r2SCAN with HSE06 band edges predicts that a Mo interstitial in triclinic B2MoO9Pr2 (P-1) (remark: further charges may be stable; 4f levels left out) has a transition level above valence band (+2/+1) of 2.68 eV, a transition level below conduction band (+2/+1) of 2.05 eV, a transition level above valence band (+1/0) of 3.00 eV, a transition level below conduction band (+1/0) of 1.74 eV, a transition level above valence band (0/-1) of 4.06 eV and a transition level below conduction band (0/-1) of 0.68 eV.
CCSD(T) embedded in RPA+ gives He hopping between interstitial positions in O2Ti (anatase, q = 0) (remark: this method missed its lab check) a migration barrier (in all three dimensions) of 0.20 eV.
r2SCAN with HSE06 band edges gives F incorporated on the Se sublattice in tetragonal AlCuSe4Zn2 (I-42m) a transition level above valence band (+1/-1) of 1.64 eV and a transition level below conduction band (+1/-1) of 0.59 eV.
r2SCAN+U predicts that a random substitutional alloy of GdV0.625Al0.375O3 (Pnma) has a mean nearest neighbour distances (V–O) of 2.01 Å and a mean nearest neighbour distances (Al–O) of 1.93 Å.
r2SCAN gives the (1 0 0) facet of orthorhombic Al2GdNi (Cmcm) (Al2GdNi-terminated, with Al2GdNi beneath) a work function of 4.12 eV.
HSE06 predicts that Ti hopping between interstitial positions in cubic AsB (F-43m) (zinc-blende, q = +1, unpaired electrons: 3) (remark: If the spin changes on the way, to 1 unpaired electrons, the barrier in r2SCAN could be as low as 2.75 eV; If the spin changes on the way, to 1 unpaired electrons, the barrier in HSE06 could be as low as 2.76 eV) has a migration barrier (in all three dimensions) of 3.40 eV.
r2SCAN with HSE06 band edges gives a Ca interstitial in orthorhombic CaO5Se2 (Pbca) (under the most favorable growth conditions for the defect) (remark: further charges may be stable) a formation energy with Fermi level in mid gap of 4.03 eV.
HSE06 predicts that the (0 1 -1) facet of triclinic Ga7InO12 (P-1) (terminated by 4 Ga, with O beneath, from the bulk band edges) has an electron affinity of 5.16 eV.
r2SCAN on a learned potential's paths gives migration of the Cu vacancy in orthorhombic Cu3Ge (path: the easiest that leads in all three directions) a migration barrier in all three directions of 0.54 eV.
r2SCAN+U+rVV10 gives the (1 0 3) facet of tetragonal Ca3Cl2Fe2O5 (I4/mmm) (terminated by a half-occupied layer of Ca, with Cl beneath) a moment within spheres of topmost atoms (Fe) of 3.68 μB.
r2SCAN gives a random alloy of Ba3VNbO8 (R-3m) a mean nearest neighbour distances (V–O) of 1.71 Å and a mean nearest neighbour distances (Nb–O) of 1.85 Å.
r2SCAN with HSE06 band edges predicts that Ag on Zn's site in AgZn3InS5 (P1) (site 1a at 0.5 0.34 0.01, in the growth that favours it most) (remark: further charges may be stable) has a formation energy with Fermi level in mid gap of 0.23 eV.
r2SCAN predicts that the (1 1 1) facet of L1₂-ordered AgPt3 (AgPt3-terminated, with AgPt3 beneath) has an outer atoms move out from slab middle (Pt) of -0.06 Å and an outer atoms move out from slab middle (Ag) of 0.22 Å.
r2SCAN gives Fe/Si site exchange in orthorhombic Fe2Sc3Si3 (Cmcm) (charge: 0) an energy to exchange two nearby atoms of 2.06 eV.
r2SCAN+rVV10 with HSE06 band edges predicts that As vacancy in BaAs2 (Pc) (site 2a at 0.11 0.49 0.24, in the growth that favours it most) has a formation energy with Fermi level in mid gap of 0.50 eV.
r2SCAN+U gives the (0001) surface of NiPtF6 (R-3) (ending in half a plane of Ni over 3 F) a filled surface states above valence top of 1.32 eV and a tensile surface stress averaged over directions of -1.5 N/m.